Computed values

compound; symmetry; method; remark; heat of formation [eV per atom]
Sr5SeS3Te; Cm; WC; doubtful: it includes the strain energy of another functional's geometry; -2.05
LaRu2SiAs; I4mm; r²SCAN; -; -0.95
aluminum monoselenide; P6_3/mmc; LDA; -; -0.48
AsSAt; P2_1/m; PET-MAD-S 1.6 (machine-learned potential); doubtful: it relaxed to a cell whose proportions differ from the given one's by over 8%; -0.21
lithium gallium oxide; I-42d; r2SCAN+D3(BJ); doubtful: it includes the strain energy of another functional's geometry; -2.16
In3Al3P2Sb4; P3m1; PBEsol; -; -0.12
Na3InI2Cl4; P-1; r2SCAN+D3(BJ)-ATM; -; -1.66
K2AcLaO4; P2/m; SOGGA; -; -2.60